DFT results

[r²SCAN] arsenopyrite-type RhSb2: 1D u_rms(Rh) at 298 K = 0.063 Å, 1D u_rms(Sb) at 298 K = 0.070 Å
[r2SCAN+SOC] Ga2SeS2 [Imm2], conduction-band electrons: Seebeck coefficient α for a doping density of 1e+18/cm³ at 900 K = -508 μV/K, Seebeck coefficient α for a doping density of 1e+19/cm³ at 900 K = -319 μV/K, Seebeck coefficient α for a doping density of 1e+20/cm³ at 900 K = -178 μV/K
[r²SCAN] Sn2O(CN2) [Pccn]: calculated min. direct gap = 1.93 eV, calculated E_gap with SO coupling = 1.57 eV
[HSE06] tetragonal YOF [P4/nmm], F 1s core electrons: BE relative to the VBM = 681.71 eV